HSE06 hybrid DFT run on CdS (space group P42/mnm) finished: formation energy = -0.76 eV per atom; vs experiment: CdS (α, wurtzite, P63mc): formation enthalpy = -34.5 kcal/mol (298 K)
PET-MAD-S 1.6 (machine-learned potential) run on SrMg2Zn2 (space group I4/mmm) finished: formation energy = -0.21 eV per atom
r²SCAN+SOC run on PtAg3 (space group C2/m) (remark: doubtful: it includes the strain energy of another functional's geometry) finished: formation energy = -0.01 eV per atom
r2SCAN meta-GGA run on MgCdHg3S5 (space group R3m) finished: formation energy = -0.63 eV per atom
HSE06 hybrid DFT run on Ba2SnGe (space group Amm2) (remark: doubtful: it includes the strain energy of another functional's geometry) finished: formation energy = -0.71 eV per atom
BEEF-vdW run on MgNi2Pd2Ag4 (space group Immm) finished: formation energy = -0.03 eV per atom
r²SCAN+D4 run on trigonal silver fulminate (AgNCO) (space group R-3) (remark: doubtful: it includes the strain energy of another functional's geometry) finished: formation energy = 0.34 eV per atom
DFT (PBEsol) run on MgPb3SnS5 (space group R3m) finished: formation energy = -0.68 eV per atom